DFT results

| formula | symmetry | system | functional | remark | result |
|---|---|---|---|---|---|
| the reaction Co(iPr-dad)* → Co(CH3CH(CH3)NCHCHNC(CH3)CH3)* + H* on Al/Co-terminated CoAl(110) | - | iPr-dad: 1,4-diisopropyl-1,4-diazabutadiene | rev-vdW-DF2 | this method puts whole depositions too far uphill | reaction energy for separately adsorbed reactants and products -0.33 eV |
| Cl⁺ fragment ion production via e⁻ + IrOCl3 → IrOCl2 + Cl⁺ + 2e⁻ in the gas phase | - | - | ωB97M-V//ωB97X-D3(BJ) | not checked against measurements | thermodynamic threshold energy at 0 K 14.99 eV |
| Rh/Rh(111), single adatom at an A-type step with alternating Rh and Ge edge atoms | - | - | transition-state theory on PBEsol | the same calculation in r2SCAN+rVV10 missed its lab check on barriers; the adatom is metastable, as it's lower once it enters or rearranges the surface; the added element's arrangement is assumed; only a scale, as the barrier is under 3 kT | terrace diffusion hop rate per path at 400 °C 1.4e+11 s⁻¹ |
| amorphous Si36F8O68 representing fluorosilicate glass (SiOF) with 7 at.% F | - | one Ne atom | transition-state theory on PBE0-D3(BJ) on r2SCAN+rVV10 geometries | not checked against measurements; the glass is a bond-switching model; uncertain by an order of magnitude or more; a real film may be far more permeable; in some cells the top is approximate, as no saddle converged | common logarithm of the infinite-dilution permeability in mol m⁻¹ s⁻¹ Pa⁻¹ at T = 25 °C (median of 5 supercells) -19.0; common logarithm of the infinite-dilution permeability in mol m⁻¹ s⁻¹ Pa⁻¹ at T = 200 °C (median of 5 supercells) -17.0; common logarithm of the infinite-dilution permeability in mol m⁻¹ s⁻¹ Pa⁻¹ at T = 400 °C (median of 5 supercells) -15.9; common logarithm of the infinite-dilution permeability in mol m⁻¹ s⁻¹ Pa⁻¹ at T = 900 °C (median of 5 supercells) -14.9 |
| a-SiO2 (4.1 OH/nm²) | - | MoCl5 adsorbed on a full inhibitor layer of HCOOH (bound by HCOOH + OH* → CHO2* + H2O; 4.1 per nm²), less one molecule per cell,, supercell area 1.45 nm², p_gas = 10 Pa | transition-state theory on optB88-vdW//r2SCAN+rVV10 | not checked against measurements; one patch of a glass that a learned potential made; the slab has a lower form; with estimated vibrations | log10 θ_eq of the intact molecule at 400 °C, neglecting reactions -6.1 |
| diamond cubic Si | Fd-3m | interstitial Y, charge +1, spin 1, about C3v symmetry, nucleus: Y with 10 Si at 2.56 to 2.87 Å, part of the defect and with the most spin | PBEsol on HSE06 geometries | the ground state is unsure | spin density integrated over the atom's Voronoi cell 0.230 electrons |
| an adatom of Ti on free-standing monolayer InSe | - | - | hybrid DFT (HSE06) | a charge is only barely stable | stable charge state at midgap Fermi level 1 e; upper end of the range of stable charges 2 e; most negative stable charge state -1 e |
| Ru(0001), with a quarter layer of O in hcp hollows (2×2) | - | reaction BuSH → SBu* + H* (by S-H scission, with the H going to the surface's O; BuSH = butanethiol), 1.01 nm² cell, gas at 10 Pa | transition-state theory on r2SCAN+rVV10 | this method missed its lab check on sticking probabilities; the product can fall back, so it assumes a further step that takes 1 s | base-10 logarithm of the per-site net rate in s⁻¹ at 150 °C, assuming no competing reactions 4.1; base-10 logarithm of the per-site net rate in s⁻¹ at 250 °C, assuming no competing reactions 3.6; base-10 logarithm of the per-site net rate in s⁻¹ at 350 °C, assuming no competing reactions 3.1; base-10 logarithm of the per-site net rate in s⁻¹ at 450 °C, assuming no competing reactions 1.7 |
| Σ5 (210)[001] STGB in fcc Au | - | - | RPBE | not checked against measurements | separation work 0.92 J m-2 |
| gaseous IrHCl3 | - | name: trichlorohydridoiridium | ωB97M-V without VV10//ωB97X-D3(BJ) | not checked against measurements | electronic contribution to the mean static polarizability 13.0 Å³ |
| Cl in place of one Nb atom 3.3 Å below the Si-terminated NbSi2(10-12) surface | - | Cl relaxes off the site | RPBE on rescaled rev-vdW-DF2 geometries | the same calculation in rev-vdW-DF2 missed its lab check on pure metals; a host atom moved far off its site; metastable, as a structure with a displaced host atom lies lower | substitutional formation energy E_f (μ_Cl from gaseous HCl minus 1/2 H2, μ_Nb from bulk solid Nb) 5.69 eV; segregation energy relative to the equivalent site 4.1 Å below the surface (negative if this site is favored) -0.43 eV |
| gaseous PdMe | - | name: methylpalladium | binary-encounter-Bethe (BEB) theory on Hartree-Fock orbitals with an ωB97M-V threshold | not checked against measurements; Hartree-Fock's electronic state may differ from DFT's | total ionisation cross section σ_ion for 8 eV electrons 0.00849 Å²; total ionisation cross section σ_ion for 10 eV electrons 0.261 Å²; total ionisation cross section σ_ion for 12 eV electrons 0.712 Å²; total ionisation cross section σ_ion for 15 eV electrons 1.90 Å²; total ionisation cross section σ_ion for 20 eV electrons 3.98 Å²; total ionisation cross section σ_ion for 30 eV electrons 6.61 Å² |
| the reaction Mo(NH2)F3* → Mo(HF)(NH)F2* on Mo/N-terminated β-Mo2N(001) | - | - | optB88-vdW//rev-vdW-DF2 | the same calculation in rev-vdW-DF2 missed its lab check; only an estimate, as no saddle converged | energy barrier for the surface reaction from the adsorbed initial state 2.24 eV |
| Ir(111) with 8.8 F per nm² on its terrace | - | etch step *IrF4 + *F → IrF5(g) (the Ir is an adatom, and takes F from the terrace), 1.02 nm² cell | r2SCAN+rVV10 | not checked against measurements; its electronic state is in doubt; the open-shell product is less sure | effective barrier including desorption, defined as the largest rise from any state to a later state 4.09 eV |
| gaseous CoI⁻ | - | quartet, anion of: cobalt monoiodide | ωB97X-D3(BJ) | a ground state's spin is unsure | zero-point vibrational energy 0.011 eV; harmonic vibrational wavenumber 177 cm⁻¹ |
| a-InGaZnO4 obtained at a quenching rate of 270 K ps⁻¹ | - | O atom (bonded to 1 In, 2 Ga and 1 Zn; 3.40 Å from the defect) at interstitial H (charge -1; as H on metal; nearest metals Ga at 1.7 Å, Zn at 1.8 Å, Zn at 2.6 Å, In at 3.0 Å and Ga at 3.1 Å) | HSE06 on r2SCAN geometries | such values missed their lab check; a learned potential made the glass; usually not the lowest form at this charge | ¹⁷O quadrupole coupling constant (C_Q) 0.92 MHz |
| BiSbTe3 | P2/m | Zr on Bi's site, an ordered alloy | DD-RSH-CAM | - | closest zirconium–tellurium distance, charge state +1 2.92 Å; Zr dopant offset from the lattice site at q = +1 0.23 Å |
| V_Al on the Al-terminated D0_22 Al3Nb(001) surface | - | unreconstructed, termination with the lowest surface energy | RPBE | the same calculation in r2SCAN missed its lab check on pure metals' adatoms; this ideal face wouldn't be stable in equilibrium | energy barrier to migration 0.40 eV |
| Pt(111)/Pca2_1-HfO2(111)/Pt(111) junction in short circuit | - | 6 cation planes thick, fcc Pt strained to fit the film, abrupt single-domain model, polarization counted from cubic fluorite, at the interface that the polarization points toward | r2SCAN+rVV10 | not checked against measurements; an electrode reconstructed | distance between the film's outermost cation plane and the first electrode plane 2.78 Å; electrode rumpling (first atomic layer) 0.35 Å; net charge of the nearer electrode half by Bader partitioning, normalised to interface area -1.83 e/nm²; mean QTAIM charge of the outermost O atoms in the film -1.23 e; maximum protrusion of film oxygen beyond the film's outermost cations 0.84 Å |
| Si3N4(0001) (β phase, NH2: 6.0 nm⁻², NH: 6.0 nm⁻²) | - | O atom (bonded to C and Hf; accepting an H bond from N; one of 4 alike) of intact adsorbed Hf(OiPr)4, coverage 0.67 × 10¹⁴ cm⁻² | HSE06 ΔSCF on r2SCAN+rVV10 geometries | not checked against measurements | core-level O 1s binding-energy shift (relative to O bonded to C and Hf in gaseous Hf(OiPr)4) -1.47 eV |
| the aqueous cleavage of the Si-Ge bond of Si(OSiH3)2(GeH3)-GeH3 (a cluster model of SiGe under its native oxide) by water | - | 3 further explicit waters, in pure water, direct path with no adduct | ωB97M-V/SMD//B3LYP-D4 | this method missed its lab check; ωB97M-V's barriers for Ge and SiGe are far above those from measured etch rates | Gibbs energy of activation at 25 °C taken as the largest increase from the reactants or any preceding minimum 71.8 kJ mol⁻¹; lg(k/s⁻¹) per bond from Eyring theory in pure H2O at 25 °C 0.2 |
| ScAl7N8 | Cm | point defect Ru_{Sc}, atomically ordered alloy | DFT (r2SCAN) | the spin is unsure | number of unpaired electrons per defect of charge +3 2; number of unpaired electrons per defect of charge +2 1; number of unpaired electrons per defect of charge +1 0.0; number of unpaired electrons per defect of charge 0 1; number of unpaired electrons per defect of charge -2 3; μ_Ru in the PAW sphere at defect charge state q = +3 1.13 μ_B |
| gas-phase dissociation Ga(EtCp)Me2⁺ (rearranged) → Ga(EtCp)Me⁺ + CH3 | - | - | ωB97M-V//ωB97X-D3(BJ) | not checked against measurements | dissociation energy at 0 K 0.96 eV |
| a free-standing (110) film of 4 cation layers cut from rutile (P42/mnm) SnO2 | - | 2×1 cell, with 2 × (O replaced by 2 F) on each face per 43 Å² cell | LDA on r2SCAN+rVV10 geometries | not checked against measurements | surface energy γ (mean of both faces, relative to the crystal and free HF and H2O at 0 K) -0.02 J m-2; energy relative to the bulk rutile (P42/mnm) phase and free HF and H2O at 0 K -7.8 meV per cation; E(products) − E(reactants) per O replaced by 2 F when the clean slab reacts with HF and liberates H2O -1.837 eV; vacuum-level difference ΔE_vac between the two sides (absolute value) 0.00 eV |